Simulation summary

compound	symmetry	method	result
monoclinic Ba2MnO3	C2/c	harmonic phonons (r2SCAN+U, with PBEsol+U's Born charges)	softest zone-centre optic mode frequency (r²SCAN+U, negative when imaginary) 56 cm⁻¹; r2SCAN+U maximum zone-center phonon frequency without the nonanalytic correction 591 cm⁻¹; min ωph(q) over cell-doubling q (r2SCAN+U, < 0 if imaginary) 34 cm⁻¹; imaginary soft-mode frequency from r2SCAN with a Hubbard U correction (most negative value, 0 if none) 0 cm⁻¹; upper limit of the r²SCAN+U phonon spectrum 606 cm⁻¹; r²SCAN+U mean phonon frequency ⟨ω⟩ 221 cm⁻¹
monoclinic Nb2Se3	P2_1/m	r2SCAN+rVV10	elastic shear modulus 48 GPa; modulus of elasticity 120 GPa